DFT results

Within DFT (PBEsol), Ba2TiTaO6 in P4/mmm is found to have a bulk modulus of 182 GPa.
Within PET-OMat-S+D3(BJ) (machine-learned potential), CdSiMoO₆ in P312 is found to have a volume of 11 Å³ per atom.
Eu₂CaO₃ in C2/c was studied in PBE+U, where its volume equals 16 Å³ per atom.
Within hybrid DFT (HSE06), Ga₄TeSeS₂ in P3m1 (+2% uniaxial strain along [1-100]) is found to have a theoretical band gap of 0.7 eV.